DFT results

With r²SCAN, we obtain for the Y-Rh-Zn compound YRh<sub>2</sub>Zn<sub>3</sub> [P6/mmm] an E<sub>f</sub> of -0.59 eV per atom.

Calculations on barium niobium tungsten selenide (BaNb<sub>2</sub>WSe<sub>6</sub>) [P-62m] with r2SCAN+rVV10 yield an E<sub>f</sub> of -1.19 eV per atom.

With r²SCAN, we obtain for strontium trisulfide [Imm2] an E<sub>f</sub> of -1.14 eV per atom.

Calculations on tetragonal BiOCl [P4/nmm] with optB86b-vdW yield an E<sub>f</sub> of -1.46 eV per atom. As measured, it has a formation enthalpy of -87.7 kcal/mol (298 K).